Crystal & Case & Theory & Remark & pre-reactive complex energy relative to the separated reactants (free molecule and empty glass) [eV] \\
\hline
a-SiN:H with 20 at.% H (Si$_{44}$N$_{62}$H$_{26}$ model) & reaction Si-H + HBr → Si-Br + H2 of one molecule with one Si-H bond, attack at Si with bonds of 1.48 Å to H and 1.74, 1.75 and 1.78 Å to N, leaving H attached to 1 Si, at one 1.48 Å bond selected for a low-energy TS & rev-vdW-DF2 on r2SCAN+rVV10 geometries & not checked against measurements; the glass is a bond-switching model & -0.74 \\
hydrogenated amorphous silicon carbonitride (SiCN:H) with 39% H (modelled as Si36N22C28H54) & reaction Si-CH3 + HCl → Si-Cl + CH4 of one molecule with one Si-CH3 bond, at one 1.87 Å bond picked for a low transition state, with the attacked Si bonded to 1 N and 3 C, and the leaving C to 3 H and 1 Si at angles of 111°, 111° and 112° to the bond & rev-vdW-DF2 on r2SCAN+rVV10 geometries & not checked against measurements; the glass is a bond-switching model & -0.26 \\
organosilicate glass (SiCOH) with CH3/Si = 2/3 (Si$_{27}$C$_{18}$O$_{45}$H$_{54}$ model) & reaction Si-CH3 + H2S → Si-SH + CH4 of one molecule with one Si-CH3 bond, single site chosen for a low-energy transition state: bond length 1.84 Å, Si under attack with 3 O and 1 C neighbors, departing C with 3 H and 1 Si neighbors and angles to the bond of 109°, 112° and 112° & rev-vdW-DF2 on r2SCAN+rVV10 geometries & not checked against measurements; the glass is a bond-switching model & -0.23 \\
Si$_{28}$B$_{6}$P$_{4}$O$_{75}$ glass (a borophosphosilicate with Si, B and P in the atomic proportions 14:3:2) & reaction P=O + H2O → P(OH)-OH of one molecule with one P=O bond, at one 1.45 Å bond picked as typical, with the attacked P bonded to O at 1.45, O at 1.57, O at 1.57 and O at 1.58 Å, and the double bond's O to P at 1.45 Å, the 2nd of 2 such & r2SCAN+rVV10 & not checked against measurements; the glass is a bond-switching model & -0.81 \\
glassy Si$_{2}$N$_{2}$O & reaction Si-O + HBr → Si-Br + H-O of one molecule with one Si-O bond, at a typical Si–O–Si linkage of 126°, breaking bond 1.64 Å, target Si bonded to 1 O and 3 N, leaving O to 2 Si & rev-vdW-DF2 on r2SCAN+rVV10 geometries & not checked against measurements; a learned potential made the glass & 0.30 \\
phosphorus-doped oxide (PSG) with 1 P per 8 Si (Si$_{32}$P$_{4}$O$_{74}$ cell) & reaction Si-O + H2 → Si-H + H-O of one molecule with one Si-O bond, attack on Si bonded to 4 O, cleaving one 1.63 Å bond to O that bridges 2 Si at 156°, site chosen for low product energy & rev-vdW-DF2 on r2SCAN+rVV10 geometries & not checked against measurements; the glass is a bond-switching model & 0.32 \\
amorphous SiOCN with 11% H (modelled as Si40O40N18C10H14) & reaction Si-N + H2 → Si-H + H-N of one molecule with one Si-N bond, at one 1.77 Å bond picked as typical, with the attacked Si bonded to 1 O, 2 N and 1 C, and the leaving N to 3 Si at angles of 107° and 122° to the bond & r2SCAN+rVV10 & not checked against measurements; the glass is a bond-switching model & 1.34 \\
fluorosilicate glass (SiOF) with 7% F (modelled as Si36F8O68) & reaction Si-F + HF → Si-F + HF of one molecule with one Si-F bond, at one 1.58 Å bond picked for a low transition state, with the attacked Si bonded to F at 1.58, O at 1.60, O at 1.61 and O at 1.61 Å, and the leaving F to Si at 1.58 Å, the 1st of 2 such & rev-vdW-DF2 on r2SCAN+rVV10 geometries & not checked against measurements; the glass is a bond-switching model & -0.33 \\
OSG network (SiCOH) of composition Si$_{22}$C$_{22}$O$_{33}$H$_{66}$ with as many CH3 groups as silicon atoms & reaction Si-CH3 + H2 → Si-H + CH4 of one molecule with one Si-CH3 bond, one typical bond, r = 1.85 Å, θ(Si–C–X) = 110°/111°/112°, nearest neighbors of attacked Si: 3 O and 1 C, of leaving C: 3 H and 1 Si & r2SCAN+rVV10 & not checked against measurements; the glass is a bond-switching model & 0.02 \\
methylated silica glass (SiCOH) with three Si atoms per methyl group (simulation cell Si$_{30}$C$_{10}$O$_{55}$H$_{30}$) & reaction Si-CH3 + NH3 → Si-NH2 + CH4 of one molecule with one Si-CH3 bond, one typical bond, r = 1.83 Å, θ(Si–C–X) = 108°/112°/113°, nearest neighbors of attacked Si: 3 O and 1 C, of leaving C: 3 H and 1 Si & r2SCAN on r2SCAN+rVV10 geometries & not checked against measurements; the glass is a bond-switching model & -0.08 \\
amorphous SiBCN with 8% H (modelled as Si28B24N54C8H10) & reaction B-C + H2 → B-H + H-C of one molecule with one B-C bond, at one 1.57 Å bond picked as typical, with the attacked B bonded to 2 N and 1 C, and the leaving C to 2 B and 2 Si at angles of 108°, 113° and 114° to the bond & r2SCAN+rVV10 & not checked against measurements; the glass is a bond-switching model; this glass's gap and easiest reactions may be those of defects & 0.37 \\
glassy Ga$_{2}$O$_{3}$ & reaction Ga-O + H2O → Ga-OH + H-O of one molecule with one Ga-O bond, single 1.89 Å bond picked for low TS energy, attacked Ga 5-fold coordinated by O, leaving O 3-fold coordinated by Ga with its other bonds at 103° and 118° to this one & PBE0-D3(BJ) on r2SCAN+rVV10 geometries & not checked against measurements; a learned potential made the glass; other bonds change too; the search is unsure in glasses with a metal & -0.58 \\
amorphous SiOC (9 at.% C, no H, modeled as Si$_{42}$C$_{10}$O$_{64}$) & reaction Si-O + H2 → Si-H + H-O of one molecule with one Si-O bond, attack on Si bonded to 4 O, cleaving one typical 1.61 Å bond to O that bridges 2 Si at 121° & r2SCAN+rVV10 & not checked against measurements; the glass is a bond-switching model & -0.13 \\
hydrogenated a-Si containing 10 atomic percent hydrogen (represented by H$_{12}$Si$_{108}$) & reaction Si-H + H2O → Si-OH + H2 of one molecule with one Si-H bond, at one 1.49 Å bond picked as typical, with the attacked Si bonded to H at 1.49, H at 1.49, Si at 2.34 and Si at 2.36 Å, and the leaving H to 1 Si & r2SCAN+rVV10 & not checked against measurements; a learned potential made the glass; some cells of the glass have a lower form & 0.48 \\